With GGA-PBEsol, we obtain for As diffusion along the Σ9 (221)[1-10] STGB in fcc Cu (remark: the same calculation in r2SCAN missed its lab check) an energy of the substitutional As above the most stable state of As there of 0.00 eV, an energy of the pair of substitutional As and a vacancy on Cu sites above the most stable state of As there of 0.51 eV and an energy of the As interstitial or interstitialcy above the most stable state of As there of 0.96 eV.